At the r2SCAN+rVV10 level, Y4IrTe2S in P2/m shows a Te 5p electron count per atom (filled states) of 4.6, a tellurium 5p band centre (filled states only, Fermi level at zero) of -3.72 eV, a S 3p electron count per atom (filled states) of 4.7 and a sulfur 3p band centre (filled states only, Fermi level at zero) of -5.03 eV. At the r2SCAN level, tetragonal SnIn$_{2}$Mg in P4/mmm shows a real part of the dielectric function at 633 nm of -35 and an imaginary part of the dielectric function at 633 nm of 23. According to r2SCAN, trigonal PtAgLiF$_{6}$ in P$\bar{3}$1c has an average volume of lithium atoms by Bader partitioning of 3.0 Å^3, an average volume of silver atoms by Bader partitioning of 19.8 Å^3, an average volume of platinum atoms by Bader partitioning of 12.4 Å^3 and an average volume of fluorine atoms by Bader partitioning of 14.4 Å^3. At the r2SCAN level, orthorhombic Ga$_{3}$CuY$_{2}$ in Pmm2 shows a shear elastic modulus of 55.2 GPa, a modulus of elasticity in tension of 135 GPa, a Poisson coefficient of 0.23, a mass per unit volume of 6.30 g/cm^3, a bulk modulus under hydrostatic loading of 78.6 GPa and an A$_{U}$ of 0.93. According to HSE06, monoclinic C$_{22}$H$_{13}$F in P2$_{1}$ has a computed min. direct gap of 3.33 eV and a bandgap calculated with spin–orbit coupling (SOC) of 3.09 eV. At the r2SCAN+rVV10 level, triclinic C$_{6}$H$_{5}$Cl$_{3}$KNO$_{5}$Ru in P$\bar{1}$ shows an electric field gradient V$_{zz}$ at K of 1.44 ×10²¹ V/m², an EFG asymmetry parameter η at the K site of 0.52, a modulus of the potassium nuclear quadrupole coupling e²Qq/h of 2.10 MHz, a K NQR frequency ν$_{NQR}$ (highest line) of 1.10 MHz, an electric field gradient V$_{zz}$ at Ru of 3.30 ×10²¹ V/m² and an EFG asymmetry parameter η at the Ru site of 0.36. According to r2SCAN+U, triclinic Ir$_{3}$CoSr$_{4}$O$_{12}$ in P$\bar{1}$ has a fractional change in magnetic moment per fractional change in volume of 0.04 and a bulk modulus under hydrostatic loading of 166 GPa. At the r2SCAN level, Nb8Fe2PdSb4 in I-42m shows an average volume of niobium atoms by Bader partitioning of 16.1 Å^3, an average volume of iron atoms by Bader partitioning of 13.8 Å^3, an average volume of palladium atoms by Bader partitioning of 20.4 Å^3 and an average volume of antimony atoms by Bader partitioning of 24.7 Å^3.